Calculated properties

low-density amorphous InGaZnO<sub>4</sub> (5.53 g/cm³), Ga atom (bonded to 5 O; 3.76 Å from the defect) at an O vacancy (charge +2; the missing O was bonded to 2 Ga and 1 Zn; nearest metals Ga at 1.8 Å, Zn at 2.0 Å, Ga at 2.1 Å, Ga at 3.3 Å and Ga at 3.7 Å) by r2SCAN (remark: such values missed their lab check; a learned potential made the glass) -> ⁷¹Ga C_Q 17.7 MHz, EFG asymmetry parameter η 0.29